DFT results

compound, space group, system, method, remark, result
Au7Ge, Fm-3m, -, PBEsol+SOC, doubtful, "near-Fermi-level density of states (DOS, window half-width ≈ 0.2 eV) 0.338 states/eV per atom"
BaSi2, P6/mmm, -, DFT-HSE06, -, "near-Fermi-level density of states (DOS, window half-width ≈ 0.2 eV) 0.506 states/eV per atom; average Fermi velocity 6.945 10⁵ m/s"
CrMoRu6, P-6m2, -, DFT-HSE06, -, "near-Fermi-level density of states (DOS, window half-width ≈ 0.2 eV) 0.854 states/eV per atom"
SnGePb4, Cm, at 2 GPa, DFT-r2SCAN, -, "near-Fermi-level density of states (DOS, window half-width ≈ 0.2 eV) 0.177 states/eV per atom"